Simulation summary

Hf2N2O (Cc) by DFT-r2SCAN -> volume per atom 12.4 A^3/atom